Calculated properties

According to r2SCAN+rVV10, LiZnGe (space group P-6m2) has a modulus of elasticity in shear of 40 GPa and an elastic modulus (E) of 98 GPa.
At the r2SCAN meta-GGA level, CdHf$_{4}$N$_{3}$ (cadmium hafnium nitride) (space group P6$_{3}$/mmc) shows a bulk modulus B of 190 GPa.
At the GGA-PBEsol level, Ti4Nb3Mo2 (space group P-1) shows a modulus of elasticity in shear of 44 GPa and an elastic modulus (E) of 122 GPa.
At the r2SCAN meta-GGA level, BaAu$_{2}$F$_{8}$ (barium gold fluoride) (space group I$\bar{4}$) shows a modulus of elasticity in shear of 8 GPa and an elastic modulus (E) of 22 GPa.
At the r2SCAN meta-GGA level, the (111) facet of Li$_{2}$MgIr intermetallic (space group P$\bar{4}$3m) shows a surface energy γ of 1.03 J/m2.
According to r2SCAN+rVV10, NbSeS (space group R3m) has an E$_{f}$ of -1.11 eV/atom.
At the HSE06 hybrid DFT level, Dy$_{3}$GaO$_{6}$ (dysprosium gallium oxide) (space group Cmc2$_{1}$) (remark: 4f levels left out) shows a calculated band-gap energy of 5.32 eV.
At the r2SCAN meta-GGA level, the (101) surface of Y6InSi2 (space group Immm) shows a surface energy γ of 1.12 J/m2.
According to r2SCAN meta-GGA, the (001) facet of Mn$_{2}$Fe$_{3}$Ga$_{3}$ intermetallic (space group Pmmm) (slab: large) has a DFT-r2SCAN adsorption energy of atomic hydrogen of 0.176 eV.
At the RPBE level, the (001) surface of Nb3Te2 (space group I4/mmm) shows a RPBE adsorption energy of H of 0.29 eV, a RPBE adsorption energy of Cl of 0.31 eV and a RPBE adsorption energy of H relative to that of Cl of -0.03 eV.
At the HSE06 hybrid DFT level, α-CsSnBr$_{3}$ shows a calculated direct band gap of 0.68 eV.
According to r2SCAN meta-GGA, Sm$_{2}$(CN$_{2}$)$_{3}$ (space group R$\bar{3}$c) has a bulk modulus B of 80 GPa.
According to r2SCAN meta-GGA, Sr$_{2}$Sc$_{2}$Ge$_{2}$O (space group I4/mmm) has a density of 4.48 g/cm3, an E$_{hull}$ (compound itself excluded from the hull) of -78 meV atom⁻¹, a cohesive energy of the solid of 4.77 eV/atom and a density of states at the Fermi level of 0.04 per eV per atom.
At the optB86b-vdW level, Na$_{2}$HgTe$_{2}$ (sodium mercury telluride) (space group Ibam) shows a density of 5.40 g/cm3 and an E$_{hull}$ (compound itself excluded from the hull) of 10 meV atom⁻¹.
According to r2SCAN meta-GGA, the (101) surface of Lu5Te7 (space group C2/m) has a surface energy γ of 0.45 J/m2.
According to r2SCAN meta-GGA, Hf$_{3}$FeGe$_{3}$ (hafnium iron germanide) (space group C2/m) has a net magnetization of 0.00 Bohr magnetons per atom.